Calculated properties

DFT-PBEsol run on ilmenite SnCdO₃, substitutional beryllium on the tin site (Be_{Sn}), 1 out of 8 finished: substitution energy = 3.25 eV